Relaxed structures from a DFT study of a Ga dangling bond (backed by three As) near the interface of HfO2 on GaAs(110)

They can include metastable forms and reference structures, such as a clean host or a free molecule. Learned potentials proposed many of the starting structures, and made any amorphous part.

A reaction's end (As48Ga48H6Hf39NO78, net moment 1 μB), relaxed in HSE06:
220
Lattice="11.3358 0 0 0 12.0234 0 -0.0142 0.5917 27.5038" pbc="T T T"
Ga 8.623 2.593 0.092
As 1.225 0.097 0.314
As 6.895 4.409 0.264
As 7.436 0.316 0.404
Ga 2.761 2.052 0.429
As 1.309 4.056 0.446
Ga 8.8 10.269 0.525
Ga 8.514 6.183 0.608
Ga 2.645 10.15 0.571
As 1.28 8.081 0.729
As 7.322 8.333 0.652
Ga 2.637 6.032 0.813
Ga 5.788 0.216 2.366
As 9.865 2.138 2.375
As 4.274 2.157 2.416
Ga 5.697 4.187 2.412
As 4.305 10.243 2.38
Ga 0.065 0.22 2.469
Ga 11.328 4.067 2.506
As 4.337 6.215 2.519
Ga 5.707 8.25 2.523
As 9.953 6.118 2.559
As 10.009 10.23 2.612
Ga 11.276 8.163 2.731
As 7.107 0.178 4.43
Ga 8.557 2.162 4.433
As 7.093 4.138 4.441
As 1.484 4.17 4.445
Ga 2.89 10.233 4.441
As 1.47 0.203 4.478
Ga 2.923 2.175 4.476
Ga 8.487 6.146 4.511
Ga 2.89 6.189 4.517
As 7.117 8.191 4.511
Ga 8.509 10.21 4.538
As 1.492 8.201 4.582
Ga 5.694 0.168 6.429
As 9.955 2.186 6.442
Ga 0.045 4.184 6.433
Ga 0.037 0.188 6.493
As 4.289 2.169 6.497
Ga 5.701 4.169 6.469
As 4.301 6.181 6.516
As 9.945 6.181 6.477
Ga 5.695 8.198 6.503
As 4.274 10.196 6.462
As 9.96 10.2 6.513
Ga 0.028 8.19 6.55
Ga 8.527 2.183 8.43
As 1.474 4.191 8.41
As 7.13 12.184 8.404
Ga 2.854 2.165 8.492
As 7.103 4.178 8.475
Ga 2.882 6.192 8.524
Ga 8.522 6.184 8.478
As 1.456 8.18 8.531
As 7.113 8.201 8.495
Ga 2.845 10.206 8.472
Ga 8.557 10.187 8.527
As 1.424 12.2 8.52
As 9.99 2.203 10.39
Ga 0.072 4.201 10.39
Ga 5.681 12.188 10.368
As 4.248 2.154 10.499
Ga 5.635 4.178 10.459
As 4.272 6.21 10.545
As 9.939 6.17 10.467
Ga 0.061 8.138 10.548
Ga 5.658 8.234 10.474
As 4.21 10.214 10.49
As 10.008 10.157 10.527
Ga 0.031 12.204 10.571
As 7.291 12.185 12.219
Ga 8.494 2.283 12.292
As 1.533 4.17 12.344
Ga 8.389 6.212 12.37
As 7.028 4.196 12.455
As 7.033 8.229 12.471
Ga 8.575 10.119 12.509
Ga 2.741 10.202 12.509
Ga 2.908 2.129 12.592
As 1.461 8.108 12.58
Ga 2.979 6.142 12.672
As 1.374 12.226 12.656
Ga 5.67 12.101 13.926
As 10.027 2.343 14.225
Ga -0.001 4.502 14.16
As 9.676 6.24 14.411
Ga 11.181 8.197 14.421
As 4.162 10.228 14.416
Ga 5.689 4.161 14.541
Ga 5.65 8.247 14.521
As 4.345 2.06 14.559
Ga 11.131 12.229 14.633
As 9.801 10.194 14.673
As 4.302 6.184 14.764
H 8.997 2.396 15.335
O 1.17 5.068 15.427
O 6.466 11.703 15.592
H 6.605 8.475 15.74
O 7.009 4.126 15.96
O 0.396 8.035 16.311
O 0.082 0.733 16.505
Hf 4.354 11.959 16.613
Hf 8.316 5.616 16.735
Hf 1.553 6.269 16.831
O 8.651 7.883 17.197
O 9.03 3.819 17.314
Hf 10.216 9.067 17.321
O 6.518 6.293 17.431
Hf 7.214 11.62 17.374
O 3.069 1.223 17.465
O 5.838 1.204 17.471
O 2.716 10.787 17.468
Hf 10.373 2.345 17.624
Hf 6.893 2.879 17.638
O 3.222 7.499 17.614
O 8.523 1.314 17.695
O 2.865 4.939 17.724
O 5.063 3.802 17.828
O 5.353 10.527 17.754
O 8.955 10.657 17.781
O 0.208 5.562 18.038
Hf 4.618 5.947 18.009
Hf 1.292 12.229 18.058
O 1.067 2.49 18.19
Hf 3.197 3.044 18.395
Hf 3.682 9.312 18.444
O 8.708 5.957 18.738
O 0.022 10.455 18.672
Hf 7.405 7.562 18.914
O 10.618 7.959 19.046
O 10.812 0.963 19.112
O 5.261 7.749 19.214
O 7.247 11.789 19.468
O 10.394 3.486 19.64
Hf 10.543 5.955 19.646
Hf 9.325 11.713 19.558
O 7.088 3.233 19.663
O 2.122 9.095 19.831
O 7.662 9.274 19.844
O 1.932 0.723 19.984
O 4.854 5.235 19.992
O 4.313 2.184 20.061
O 2.227 3.769 20.053
O 4.203 10.315 20.179
Hf 0.687 2.445 20.409
Hf 0.14 9.184 20.36
Hf 6.256 10.476 20.605
O 7.224 6.826 20.815
O 8.922 1.259 20.922
Hf 8.741 3.406 20.869
O 0.657 6.389 21.049
Hf 5.466 3.48 21.059
O 10.101 10.63 21.073
O 9.383 5.292 21.211
Hf 5.236 6.817 21.238
Hf 3.456 0.667 21.278
O 3.266 7.09 21.442
Hf 2.287 5.162 21.579
O 5.382 12.097 21.569
O 10.034 8.062 21.66
Hf 3.102 9.178 21.697
O 5.264 8.837 21.871
O 0.161 1.293 22.048
O 0.86 3.722 22.092
O 7.194 4.334 22.091
O 1.121 8.94 22.206
O 4.071 4.301 22.31
O 7.504 10.84 22.3
O 3.024 11.075 22.512
Hf 8.176 6.276 22.565
O 2.869 1.892 22.662
O 5.86 2.297 22.746
Hf 9.183 9.589 22.719
Hf 9.662 0.899 22.812
O 9.312 2.976 22.77
Hf 0.19 7.255 23.037
O 5.831 6.529 23.167
O 7.738 8.274 23.32
Hf 6.247 12.253 23.344
O 1.778 5.923 23.382
O 9.977 6.093 23.609
Hf 0.913 2.456 23.701
O 10.017 11.154 23.779
Hf 7.589 3.183 23.925
Hf 5.805 8.655 23.89
O 7.895 1.125 23.98
O 3.505 8.924 23.956
Hf 4.192 2.954 24.204
O 10.256 8.628 24.156
O 5.57 10.595 24.304
O 7.793 5.367 24.435
O 4.594 0.855 24.486
Hf 3.389 11.295 24.513
O 10.712 1.447 24.568
O 1.731 12.413 24.683
O 2.317 3.273 24.832
O 0.133 4.278 24.885
O 3.983 5.015 24.902
O 5.975 3.599 24.98
Hf 5.806 5.704 25.154
O 0.875 7.302 25.164
Hf 1.987 5.28 25.286
O 0.965 9.887 25.334
Hf 9.761 5.089 25.375
Hf 11.304 11.684 25.361
O 5.668 7.647 25.547
O 8.795 3.343 25.578
Hf 2.544 8.547 25.685
Hf 10.73 8.574 26.05
O 3.419 10.316 26.332
O 3.081 6.791 26.442
O 9.691 6.849 26.546
N 4.15 2.533 26.578
O 10.01 10.438 26.593
H 6.53 0.585 26.725
H 4.529 1.594 26.661
H 4.909 3.113 26.927
H 6.437 8.907 26.937
